## gas-phase electron-impact dissociative ionization e + AsOBr → AsBr⁺ + O + 2e
r²SCAN-D4//ωB97X-D3(BJ) results
remark: not checked against measurements
thermochemical reaction threshold ΔE(0 K): 13.99 eV

## adsorbed AlHI2 on Cu(111)
detailed balance with unit sticking on rev-vdW-DF2 results
remark: this method missed its lab check on binding energies
base-10 logarithm of the desorption rate constant in s⁻¹ at 200 °C: -6.2
base-10 logarithm of the desorption rate constant in s⁻¹ at 300 °C: -2.3
base-10 logarithm of the desorption rate constant in s⁻¹ at 400 °C: 0.4

## P solute at the (11-21)[1-100] symmetrical tilt grain boundary in hcp Ru, solute concentration at the boundary of 1 atom/0.84 nm²
PBEsol results
remark: only its sign in r2SCAN was checked against measurements
change in Griffith work of interfacial separation per solute atom (Rice-Wang, negative if embrittling), solute at the energetically preferred site on either fracture surface: -2.19 eV

## sapphire (aluminum(III) oxide), iron replacing aluminum, charge +2, spin 3/2, about C3 symmetry, nucleus: Al with 6 O at 1.82 to 2.03 Å, 2.68 Å from the atom with the most spin
DD-PBE0 on HSE06 geometries results
remark: the isotropic part lacks core polarization
isotropic ²⁷Al HFCC: 1.95 MHz
axial part b of the aluminum-27 hyperfine interaction (A∥ = A_iso + 2b): 1.14 MHz

## reaction of MoOF4 with HCOOH to form MoO(HCOO)F3 and HF in the gas phase
ωB97M-V on a saddle from the learned potential OrbMol-v2 results
remark: not checked against measurements; DFT didn't confirm this saddle
singlet transition-state energy without ZPE relative to the free reactants: -41.9 kJ/mol

## silicon nitride wet-etch step in which aqueous H3O⁺ breaks the Si-N bond of the model cluster SiF3-N(SiH3)2 by acid hydrolysis, 3 added explicit waters, c(etchant) = 1 mol/L, along the associative path
PBE0-D3(BJ)/SMD//B3LYP-D4 results
remark: this method missed its lab check
Gibbs free energy of the reactant complex relative to the separated reactants at 25 °C: 36.7 kJ/mol
G_rel of the 1st TS (forming Si–O bond, 25 °C, zero at separated reactants): 61.1 kJ/mol
ΔG of the first intermediate (adduct) vs. separated reactants at 25 °C: 56.7 kJ/mol
Gibbs energy ΔG of the 2nd intermediate (addition complex) relative to the infinitely separated reactants at 25 °C: 60.0 kJ/mol
free energy of the third activated complex (H transfer) relative to the sum of the individual reactant free energies at 25 °C: 66.2 kJ/mol
ΔG(INT3, adduct) vs. separated reactants at 25 °C: 33.1 kJ/mol

## Al(EtCp) adsorbed on Al/Co-terminated CoAl(110)
rev-vdW-DF2 results
remark: this method missed its lab check
surface binding energy of the adsorbate, E_b (negative if bound): -3.20 eV
E_form (ref. Al(s), CH4(g), H2(g)): 4.65 eV

## aqueous cleavage of the Ti-N bond of Ti(NH2)3-NHTi(NH2)3 (a cluster model of a nitrogen-rich nitride of Ti) by H2O2 (keeping its O-O bond), with 3 extra explicit water molecules and 1 M etchant, route where the new group first attaches to the metal
r²SCAN-D4/SMD//B3LYP-D4 results
remark: this method missed its lab check; another path, with a much lower barrier, may be taken instead; the metal has fewer neighbors than in many solids, so may react far more easily than its film; the metal may hold too few waters; ωB97M-V's barriers on metals are below measured ones; forms with a further bridge, which can be much lower, were left out
effective activation Gibbs energy at 25 °C (maximum rise above the lowest preceding minimum, reactants included): 37.0 kJ/mol
log10 of the reaction rate per bond in 1/s from the Eyring equation at 25 °C with 1 M etchant: 6.3

## reaction HF* → F* + H* on Mo/N-terminated β-Mo2N(001)
harmonic transition-state theory on RPBE//rev-vdW-DF2 results
log10 k_f(200 °C) in s⁻¹: 12.4
log10 k_f(300 °C) in s⁻¹: 12.4
log10 k_f(400 °C) in s⁻¹: 12.5
log10(k_rev/s⁻¹) at 300 °C, per site at unit coverages: 0.4
log10 of the reactive sticking coefficient at 300 °C: -1.0

## the gas-phase reaction ZrCl4(OH2) → ZrCl4 + H2O
ωB97M(2)//PBE0-D3(BJ) results
remark: not checked against measurements
bond dissociation enthalpy (BDE) at 298 K: 61.6 kJ/mol

## gas-phase dissociation ScEtCl2⁻ (rearranged) → ScEtCl + Cl⁻
ωB97M-V//ωB97X-D3(BJ) results
remark: not checked against measurements
dissociation energy (T = 0 K): 3.01 eV

## the gas-phase dissociative electron attachment e⁻ + CF3CH2CF3 → CF3CHCF3 + H⁻, parent molecule: 1,1,1,3,3,3-hexafluoropropane
CCSD(T)//ωB97X-D3(BJ) results
remark: not checked against measurements
thermochemical reaction threshold ΔE(0 K): 3.79 eV

## amorphous AlF3 (a-AlF3), reaction Al(acac)2* + F* → Al vacancy + AlF(acac)2(g) at a top Al atom (originally bonded to 5 F), 1.39 nm² surface cell
RPBE//r²SCAN+rVV10 results
remark: not checked against measurements; crowded by its periodic images; one site of one small amorphous model
E_des of the etch product: 1.21 eV

## Al_Hf–V_O complex at the 180° (110) domain wall in orthorhombic Pca2_1 Hf0.5Zr0.5O2, tetragonal distortion pattern reversed, polar layers aligned, cation layers alternating along c, charge state +1, defect pair at (0, 0, 0) and (0.25, -0.25, 0.25) in the nonpolar parent cell, 3-fold coordinated O site, wall area 74 Å² per pair
r²SCAN+rVV10 results
remark: not checked against measurements; uncorrected for its images' field, which can attract the wall
defect–domain-wall binding energy (positive = attractive): 0.626 eV
abs(ΔE) between the two domains: 0.000 eV

## Si(100)-(2×1) slab fully F-capped at the dimers, one F per dimer atom, etch step (*Ge)SiF3 + *Ge-F → *Ge + *Ge + SiF4(g) (SiF4 leaving, with a neighbour's F; once the site has reacted with 2 F2; Ge in place of two of the site's Si neighbours), 1.18 nm² surface cell
r²SCAN+rVV10 results
silicon-fluorine distance in the transition-state geometry, for the bond that forms: 1.72 Å
Ge-F separation at the saddle point (bond broken in the reaction): 2.07 Å
Si-Ge separation at the saddle point (bond broken in the reaction): 2.60 Å
lower bound on the imaginary frequency of the transition state: 43 cm-1

## SnF4 adsorbed on silanol-terminated α-cristobalite SiO2(101), 4.9 single (non-geminal) silanols per nm², adsorbed without dissociation, 0.61/nm²
rev-vdW-DF2//r²SCAN+rVV10 results
remark: the same calculation in r2SCAN+rVV10 missed its lab check
adsorption energy, negative when adsorption is favourable: -1.32 eV